a freestanding HfO₂ membrane with (100) faces and 6 cation layers, derived from the antipolar orthorhombic Pbca polymorph (Miller indices referred to a 10.0 × 5.2 × 5.0 Å cell, 1 HCl adsorbed per 26 Å² surface cell on each side) was studied in HSE06 on r2SCAN+rVV10 geometries (remark: not checked against measurements), where its E_surf (mean of both faces, relative to the crystal and free HCl at 0 K) equals 0.78 J m-2, its relative energy ΔE taking the bulk m-phase (P21/c) and isolated HCl at 0 K as zero equals 272.0 meV per cation, its ΔE_bulk of the parent phase relative to the m-phase (P21/c) equals 57.8 meV per cation and its adsorption energy per HCl relative to the bare film (negative if favorable) equals -1.917 eV. Within one-shot HSE06 on r2SCAN+rVV10 orbitals and geometries, a free-standing (111) slab of monoclinic (P21/c) ZrO₂ with 8 cation layers (surface loading of 4 H₂O for every 49 Å² of each face) (remark: the same calculation in r2SCAN+rVV10 missed its lab check) is found to have an E_surf (mean of both faces, relative to the crystal and free H2O at 0 K) of -0.07 J m-2 and an adsorption energy per H₂O relative to the bare film (negative if favorable) of -1.013 eV. a free-standing (001) slab of monoclinic (P21/c) Hf₀.₅Zr₀.₅O₂ with 6 cation layers (alternating Hf and Zr planes, 2×1 supercell, clean surfaces) was studied in r2SCAN on r2SCAN+rVV10 geometries (remark: not checked against measurements), where its E_surf (mean of both faces) equals 1.67 J m-2, its ΔE vs. bulk monoclinic (P21/c) equals 461.4 meV per cation, its ΔE_bulk of the parent phase relative to the m-phase (P21/c) equals 0.3 meV per cation and its absolute difference in E_vac between the top and bottom surfaces equals 0.48 eV.